Simulation summary

rev-vdW-DF2 gives AsTe in Fm-3m (-1% biaxial strain in the (001) plane) an atomic volume of 26.3 Å^3/atom. HSE06@PBE predicts that HgBe₃S₂Se₂ in Pmm2 (-2% biaxial strain in the (010) plane) has a calculated band gap of 2.32 eV. PBE gives fluorite zirconia an a of 5.117 angstrom, a ρ of 6.110 g cm⁻³, an avg. NN distance r_NN of 2.216 angstrom and a minimum pair distance r_min around Zr sites of 2.216 angstrom. Experimentally, it has a = 5.07 Å (fluorite) and a density of 5.89 g/cm³ (cubic, single crystal). SevenNet-l3i5 (machine-learned potential) gives Cd4Fe2Se3Te3 in Pm a polycrystalline shear modulus in the Voigt-Reuss-Hill approximation of 12.20 GPa and an aggregate Young's modulus Y (VRH) of 33.49 GPa.